{"compound": "KScPb2O6", "space_group": "Amm2", "system": "at 12 GPa", "method": "DFT-r2SCAN", "volume [Å³ per atom]": 13.8}
{"compound": "orthorhombic Br2CsISn", "space_group": "Amm2", "system": "ε_[001] = +1%, uniaxial", "method": "DFT-PBEsol", "lattice constant a [Å]": 6.181, "lattice constant b [Å]": 8.083, "lattice constant c [Å]": 8.217, "density [g/cm³]": 4.355, "mean distance to the nearest neighbour [Å]": 3.155, "shortest distance from Cs to its first shell of neighbours [Å]": 4.042}